Ru-substituting Mo at the [001] symmetric tilt Σ5 (310) grain boundary in CsCl-type RuAl, one impurity atom per 0.84 nm² by RPBE (remark: not checked against measurements) -> min E_seg vs. substitutional solute in bulk RuAl (E_seg < 0: segregation favored) -1.13 eV